{"formula": "Hf11N12", "sg": "R-3m, rhombohedral", "xc": "r²SCAN+rVV10", "⟨γ⟩_Wulff [J m-2]": 0.92, "fractional area of the dominant set of symmetry-equivalent faces on the Wulff polyhedron [%]": 71, "flatness of the equilibrium crystal shape": 4.65, "elongation of the crystal's equilibrium form": 1, "sphericity of the equilibrium crystal shape": 0.62, "formation energy of a 5 nm nanoparticle [eV/atom]": -1.800}
{"formula": "CdIn2GeP4", "sg": "I-42m", "xc": "r²SCAN+rVV10", "⟨γ⟩_Wulff [J m-2]": 0.88, "fractional area of the dominant set of symmetry-equivalent faces on the Wulff polyhedron [%]": 45, "flatness of the equilibrium crystal shape": 1, "elongation of the crystal's equilibrium form": 1, "sphericity of the equilibrium crystal shape": 0.95, "formation energy of a 5 nm nanoparticle [eV/atom]": -0.081}
{"formula": "NaHgZn2InTe5", "sg": "P212121, orthorhombic", "case": "face: (1 1 1)", "xc": "r²SCAN+rVV10", "⟨γ⟩_Wulff [J m-2]": 0.38, "fractional area of the dominant set of symmetry-equivalent faces on the Wulff polyhedron [%]": 18, "flatness of the equilibrium crystal shape": 1.19, "elongation of the crystal's equilibrium form": 1.01, "sphericity of the equilibrium crystal shape": 0.95, "formation energy of a 5 nm nanoparticle [eV/atom]": -0.414}
{"formula": "Cs3VTe4", "sg": "Pnma, orthorhombic", "xc": "DFT (PBEsol)", "⟨γ⟩_Wulff [J m-2]": 0.15, "fractional area of the dominant set of symmetry-equivalent faces on the Wulff polyhedron [%]": 34, "flatness of the equilibrium crystal shape": 1.07, "elongation of the crystal's equilibrium form": 1.08, "sphericity of the equilibrium crystal shape": 0.94, "formation energy of a 5 nm nanoparticle [eV/atom]": -0.721}